Computed values

Co<sub>2</sub>Be(101) surface [Pnma]
functional: r2SCAN
surface energy per unit area: 2.29 J m⁻²

KGa<sub>2</sub>SbSe<sub>2</sub>(001) surface [P-4m2]
functional: r²SCAN+rVV10
surface energy per unit area: 0.39 J m⁻²

hexagonal NiTe(20-21) surface
functional: r2SCAN
surface energy per unit area: 0.43 J m⁻²

Sc2Nb3Mn9Al [Imma], (011) surface
functional: PBEsol
surface energy per unit area: 2.64 J m⁻²

Mn<sub>2</sub>CuGa(100) surface [I4/mmm]
functional: r2SCAN
surface energy per unit area: 1.54 J m⁻²

Na2MgPb [Cmcm], (310) surface
functional: r2SCAN
surface energy per unit area: 0.38 J m⁻²

Mg<sub>3</sub>Sb<sub>2</sub>S(0001) surface [P-6m2]
functional: r²SCAN+rVV10
remark: perhaps lowered by a distortion
surface energy per unit area: 0.37 J m⁻²

spinel Lu<sub>2</sub>MgSe<sub>4</sub>(100) surface
functional: r2SCAN
surface energy per unit area: 0.58 J m⁻²

Pd<sub>6</sub>CuCd<sub>5</sub>(001) surface [Immm]
functional: r2SCAN
surface energy per unit area: 1.11 J m⁻²

Nb3VN4 [P63/mmc], (10-12) surface
functional: r2SCAN
surface energy per unit area: 2.50 J m⁻²

α-SrHfSe<sub>3</sub>(101) surface
functional: r²SCAN+rVV10
surface energy per unit area: 0.73 J m⁻²

V<sub>2</sub>Mn<sub>2</sub>C<sub>3</sub>(0001) surface [R-3m]
functional: PBEsol
surface energy per unit area: 2.00 J m⁻²